Simulation summary

Task: estimate the SevenNet-0 (machine-learned potential) result for a neutral Pt-on-Sn antisite defect (Pt_Sn) in ScRuPtSn in I-4m2 (32-atom supercell, referenced to the pure elements).
Answer: formation energy E_f 0.41 eV

Task: estimate the PBEsol result for IrInO4(001) in P2/c (d_slab = 10.6 Å).
Answer: specific surface energy 1.36 J m-2

Q: What does r2SCAN give for Pd on the vanadium site (Pd_V) in L12 VIr3 (1 of 8 replaced)?
A: The N(E) within ~0.4 eV of E_F is 0.682 states/eV per atom.

Task: estimate the rVV10 result for Be on the S site (Be_S) in gallium(II) sulfide in R-3m (1 of 14 replaced).
Answer: substitutional energy 4.14 eV

Q: What does HSE06+D3(BJ) give for As on the Se site (As_Se) (site 1 of 5) in Nb2W2S3Se5 in Pm (1 of 10 replaced)?
A: The N(E) within ~0.4 eV of E_F is 0.313 states/eV per atom.

Q: What does PBEsol+DMFT give for a sheet of Mg2MnI6 in P-31m (1 layer)?
A: The maximum dynamically screened moment of a d shell in the paramagnetic state is 4.870 μ_B and the largest instantaneous d-shell moment m_inst is 4.882 μ_B.

Q: What does r2SCAN+D3(BJ)-ATM give for LaIBr in P21/m?
A: The mean atomic volume is 37.3 A^3/atom.

Q: What does WC give for VPt(110) in P4/mmm (d_slab = 17.0 Å)?
A: The N(E) within ~0.2 eV of E_F is 0.923 states/eV per atom.

Q: What does PET-OMat-S+D3(BJ) (machine-learned potential) give for Zn on the Cd site (Zn_Cd) (next to 4 Se) in Cd4HgS3Se2 in Cm (1 of 12 replaced)?
A: The substitutional energy is -0.24 eV.

Task: estimate the r2SCAN result for Ir on the Rh site (Ir_Rh) (11-fold site) in NbRh5Si in P4/mmm (1 of 20 replaced).
Answer: cell parameter a 3.922 Å, cell length c 6.592 Å, avg. dopant–NN distance (11 neighbors) 2.692 Å and change in cell volume per atom 0.142 %

Q: What does vdW-DF3-opt1 give for TaMo3Se6Te2 in Cm?
A: The N(E) within ~0.4 eV of E_F is 0.386 states/eV per atom.

Task: estimate the PBEsol result for InSnAu4Sb2Bi4 in Pm.
Answer: bulk elastic modulus 75 GPa